First-principles data

compound, symmetry, method, modulus of rigidity [GPa], Young's modulus [GPa]
Nd2Ta3Si4, P2_1/c, r²SCAN, 97, 239
TiTa2Nb2, C2/m, r²SCAN, 40, 111
ferric fluoride, Fd-3m, r²SCAN+U, 38, 95
TlSe-type InGaTe2, I4/mcm, r²SCAN+rVV10, 17, 41
Rb2LiAlF6, Fm-3m, r²SCAN, 18, 49
Sc2TlP, R-3m, r²SCAN+rVV10, 41, 105
CaNiGe2O6, C2/c, r²SCAN+U, 55, 143
Ba10Bi4O3, I4/mmm, r²SCAN+rVV10, 21, 53